First-principles data

| Formula | Symmetry | System | Theory | Remark | Result |
|---|---|---|---|---|---|
| Cd1 Se2 Sn1 | P4/mmm, tetragonal | - | BEEF-vdW | without LO-TO splitting | maximum zone-center phonon frequency (no LO-TO splitting) 110 cm-1 |
| Ca₂V₂O₇ (calcium pyrovanadate) | P-1, triclinic | ε_biax = +1% in the (001) plane | r²SCAN+D3(BJ)-ATM | - | mean high-frequency relative permittivity 3.751; zero-frequency electronic refractive index (directional average) 1.937 |
| Cd1 Ga2 Nb1 | P4/mmm, tetragonal | - | r²SCAN | - | volume per atom 17.0 Å3/atom |
| Ni2 W1 | Immm, orthorhombic | - | SevenNet-0 (machine-learned potential) | - | G_Hill 67.61 GPa; modulus of elasticity (Hill average) 187.7 GPa; Hill-averaged Poisson ratio 0.388; longitudinal sound velocity vl (polycrystalline) 5.264 km s⁻¹; transverse sound velocity vt of the polycrystalline aggregate 2.250 km s⁻¹; θD from elastic constants 326.4 K |